DFT results

r2SCAN+SOC gives a neutral Ir vacancy in Pd7Ir [Fm-3m] (32-atom host supercell) a N(E) within ~0.4 eV of EF of 1.580 states/eV per atom.

r2SCAN gives a Cu atom occupying a Mg lattice site (10-fold site) in PtYMg5 [Cmcm] (substitution level 1/30) a N(E) within ~0.4 eV of EF of 0.444 states/eV per atom.

PBEsol gives the (10-10) surface of Ni2AuIn [P6mm] (5.8 Å film) (remark: doubtful) a N(E) within ~0.2 eV of EF of 0.802 states/eV per atom.

PBEsol gives the (110) surface of VCrIrSi [F-43m] (4.1 Å film) (remark: doubtful) a work function φ of 4.7 eV.

MACE-MPA-0 (machine-learned potential) gives a neutral Se vacancy (site 2 of 2) in ordered HfSSe0.5Te0.5 [P1] (24 atoms per supercell, pure elements as reference) (remark: doubtful: it includes the strain energy of another functional's geometry) a formation enthalpy of 2.9 eV.

TPSS predicts that a freestanding sheet of HRhS2 [Pmn21] (3L) has a CBM depth below vacuum of 4.8 eV.

PET-OMat-S (machine-learned potential) gives a Ga atom occupying a Sn lattice site in SnLa3O3 [C2/m] (substitution level 1/4) a substitution energy E_sub of 0.8 eV.

TM predicts that the (010) surface of Ru3Ga2Al [Cmmm] (6.3 Å film) (remark: doubtful: it includes the strain energy of another functional's geometry) has a surface energy per unit area of 2.2 J/m^2.

PBEsol+U gives CsRbCuAuCl6 [I-4m2] (remark: doubtful: it includes the strain energy of another functional's geometry) an excess enthalpy over a mechanical mixture of I4/mmm Cs2CuAuCl6 and I4/mmm Rb2CuAuCl6 of 0.632 meV atom⁻¹.

LDA predicts that the (11-20) surface of AcScTeO6 [P312] (10.7 Å film) has a CBM depth below vacuum of 4.4 eV.

HSE06 gives an Al atom occupying an In lattice site (site 2 of 2) in ordered In0.75Ga0.25As0.5Sb0.5 [Amm2] (substitution level 1/12) (remark: doubtful: it includes the strain energy of another functional's geometry) a substitution energy E_sub of -0.4 eV.

r2SCAN gives the (001) surface plane of SnTiZr [P4/nmm] (7.7 Å thick layer) a N(E) within ~0.2 eV of EF of 0.694 states/eV per atom.

HSE06 gives a neutral Mn vacancy (4-fold site) in Mn7CdO12 [Im-3] (40-atom cell) a N(E) within ~0.4 eV of EF of 0.105 states/eV per atom, an electron spin polarization in an energy window around EF of 100 %, a M_tot per cell of 47 Bohr magnetons and a maximum spin magnetic moment on a single atom of 3.627 Bohr magnetons.

HSE06 gives a Pd atom occupying a Si lattice site in A15 Cr3Si (substitution level 1/8) a substitution energy E_sub of 2.9 eV.

PBEsol gives ordered Hf0.75Ti0.25TaSi [Amm2] an E_f of -0.7 eV atom⁻¹.

SevenNet-0+D3(BJ) (machine-learned potential) predicts that ScSb3Se4Te2 [Pm] has a bulk modulus of 42 GPa.

HSE06 predicts that neutral H at an interstitial site in Ag6SrBa2 [P-31m] (27 atoms per supercell, pure elements as reference) (remark: doubtful: it includes the strain energy of another functional's geometry) has a formation enthalpy of 0.1 eV.

GAM predicts that a Li atom occupying a Ga lattice site (site 1 of 2) in monoclinic Ga2S3 (substitution level 1/24) (remark: doubtful: it includes the strain energy of another functional's geometry) has a substitution energy E_sub of 1.6 eV.

PBEsol+DMFT gives Ga2Fe2S5 [P-3m1] (remark: not the ground state) a theoretical electronic band gap of 0.5 eV.

PET-OMat-S (machine-learned potential) gives Al6Cu2AgNi [P3m1] a bulk modulus of 105 GPa.

r2SCAN predicts that Sn substituting for Al (site 1 of 2) in MgZr12Al3 [P4/mmm] (1 in 6) has a substitution energy E_sub of -0.3 eV.

r2SCAN+SOC gives a Ta atom occupying a Sc lattice site in Cu4Ni2Sc [I4/mmm] (substitution level 1/4) a substitution energy E_sub of 1.9 eV.

PBEsol predicts that Ni2PdPt [R-3m] has a C12 of 171.0 GPa, a C13 of 147.1 GPa, a C33 of 389.1 GPa, a C44 of 89.35 GPa, a maximum spin magnetic moment on a single atom of 0.793 Bohr magnetons and a VRH Poisson's ratio of 0.317.

r2SCAN+SOC predicts that the (110) surface plane of PdBi2 [Fm-3m] (9.5 Å thick layer) has a surface energy per unit area of 0.5 J/m^2.